Computed values

Compound; Space group; Functional; Magnetization M [μ_B/atom]
orthorhombic CoMnCr2P2; #26; r2SCAN meta-GGA; 0.00
monoclinic Sr3BaSbI5; #10; r²SCAN+rVV10; 0.00
trigonal ZrCl; #164; DFT-LDA; 0.00
ScHfNiC3; P4/nmm; r2SCAN meta-GGA; 0.00
tetragonal GaTlSe2; #140; DFT (PBE); 0.00
Te; Im-3m; DFT (PBE); 0.00
LaCuMgSe3; Cmcm; HSEsol; 0.00
Li4Pd2PbSi; P-4m2; r2SCAN meta-GGA; 0.00
triclinic Cr2Mn3O8; #2; r2SCAN meta-GGA; 0.03
orthorhombic MnLiSi2O6; #36; r²SCAN+U+rVV10; 0.00
TaRe2; I4/mmm; DFT (PBE); 0.00
rhombohedral Cr2TlNaCl6; #146; r²SCAN+rVV10; 0.80
orthorhombic KCsP3; #69; LAK; 0.00
PbFCl-type CaHBr; -; HSE06+D3; 0.00
orthorhombic Ta2SrO6; #55; r2SCAN meta-GGA; 0.00
tetragonal CaRbF3; #140; r²SCAN+rVV10; 0.00